Crystal, Symmetry, Case, Method, "Refractive index at 589 nm, if that lies below the direct gap, on HSE06's bands", "Birefringence at 589 nm, if that lies below the direct gap, on HSE06's bands"
Mg2GeO4, Fd-3m, wavelength: 589, "HSE06 with independent particles, at 589 nm", 1.74, 0.000
ScSbO4, Cmmm, wavelength: 589, "HSE06 with independent particles, at 589 nm", 1.94, 0.138
TiGe2O6, P4_2/mnm, wavelength: 589, "HSE06 with independent particles, at 589 nm", 2.11, 0.137